Formula  Space group  Case  measured  Theory  Remark  Result
silver gallium telluride (AgGaTe2)  P2_1/c  (100) surface plane, film thickness 7.6 Å  bulk AgGaTe2 (chalcopyrite, I-42d): band gap = 1.35 eV  HISS+SOC  -  calculated band gap Eg 2.29 eV
pinchite (Hg5O4Cl2)  -  point defect N_O, on 1 of 16 sublattice sites  -  TM  -  net spin magnetic moment per cell 1 μ_B; largest on-site spin moment 0.573 μ_B
Zr4As3  I-43d  neutral Zr vacancy, 28-atom cell  -  PBEsol  -  D(E) averaged from about 0.4 eV below to about 0.4 eV above EF 0.554 states/eV per atom
Ga4AlSb5  I-4m2  -  -  LDA  doubtful: it includes the strain energy of another functional's geometry  formation enthalpy -0.15 eV/atom